First-principles data

[r2SCAN meta-GGA] La2Pd5Si2 (P4/mmm): interband contribution to ε2 at 0.5 eV = 52, interband contribution to ε2 at 0.75 eV = 28, interband contribution to ε2 at 1 eV = 13, interband contribution to ε2 at 1.25 eV = 19, interband contribution to ε2 at 1.5 eV = 34, interband contribution to ε2 at 2 eV = 22